the gas-phase protolysis WH2Cl4 + H2 → WH3Cl3 + HCl by ωB97X-D3(BJ) -> length of the newly formed W–H bond in the first product 1.66 Å, W–H Mayer bond order in the first product (new bond) 0.89, net atomic charge of W in the first product by Hirshfeld partitioning 0.44 e, r(H–Cl) for the bond formed in the second product 1.28 Å, MBO(H–Cl) for the new bond in the second product 0.99